At the rVV10 level, AsGaO2S (P4mm, no. 99) shows an effective mass of electrons of 0.24 m_e.
At the DFT (r2SCAN) level, BaSiSe3 (C2/m, no. 12) shows an effective mass of electrons of 0.73 m_e.
At the DFT (r2SCAN) level, Ni2DyO6 (P-31m, no. 162) (remark: doubtful) shows an effective mass of electrons of 5.58 m_e.
According to DFT (r2SCAN), In2Ba2O5 (P4/mmm, no. 123) has an effective mass of electrons of 0.22 m_e.